DFT results

We ran DFT-r2SCAN on SrCa3Cu2Sb2 in P-4m2, No. 115 and found that its bulk modulus B is 43 GPa.
When CoCu7 in P21/m, No. 11 is calculated with DFT-PBEsol, the bulk modulus B is 175 GPa.
We ran DFT-PBEsol on AuIn8 in I4/mmm, No. 139 and found that its bulk modulus B is 50 GPa.
We ran MACE-MPA-0 (machine-learned potential) on BaMg2AgGa in I4mm, No. 107 and found that its bulk modulus B is 34 GPa.